Within DFT-PBEsol, HfVN2 (P4/mmm, tetragonal) (remark: doubtful) is found to have a magnetic moment of 0.24 μB per atom.
magnetite (iron(II,III) oxide) (Fd-3m, cubic) was studied in AM05+U, where its magnetic moment equals 0.56 μB per atom. Experiment gives it a saturation moment per atom of 0.581 μB (magnetite).
Mn3Ge (P6_3/mmc, hexagonal) was studied in DFT (LDA), where its magnetic moment equals 0.95 μB per atom. Experimentally, Mn3Ge (D0_22, I4/mmm) has a saturation moment per atom of 0.23 μB (298 K, composition Mn3.4Ge).
Within DFT-PBE, CuZr (Pm-3m) (+1.5% biaxial strain in the (111) plane) (remark: doubtful) is found to have a magnetic moment of 0.20 μB per atom.
ScBi2FeO6 (R3, rhombohedral) was studied in LAK, where its magnetic moment equals 0.49 μB per atom.
Within revPBE, RuCo (P3m1, trigonal) is found to have a magnetic moment of 0.58 μB per atom.
Tl2FeGeTe4 (I-42m, tetragonal) was studied in DFT-PBE, where its magnetic moment equals 0.00 μB per atom.
ZrTiCl6 (P-31m, trigonal) was studied in DFT-r2SCAN, where its magnetic moment equals 0.07 μB per atom.